DFT results

Within HSE06+D3, Hf2 Se6 Sn1 in P$\bar{3}$m1, No. 164 (+1% biaxial strain in the (0001) plane) is found to have an a-axis lattice constant of 3.801 Å, a c-axis lattice parameter of 18.95 Å, a calculated density of 6.649 g/cc, a mean nearest-neighbour (NN) spacing of 2.681 Å, a minimum distance from Hf to its nearest neighbors of 2.673 Å and a largest Hf–ligand distance in the first coordination shell of 2.674 Å.
Within HSE06, Al1 B4 N5 in I$\bar{4}$m2, No. 119 is found to have a theoretical minimum direct energy gap of 5.096 eV.